First-principles data

We ran r2SCAN on F-43m 3C-SiC with Cd impurities filling 3.12% of the C sites (N_Cd = 1.5×10²¹ cm⁻³) (ordered neutral dopants, r2SCAN lattice parameters of the pristine host, site symmetry -43m) (remark: not checked against measurements) and found that its mean nearest-neighbour distance of cadmium is 2.288 Å, its off-site displacement of the cadmium atom is 0.00 Å, its total magnetization per dopant atom is 2.17 μ_B and its average bond length of the replaced host atom before doping is 1.887 Å.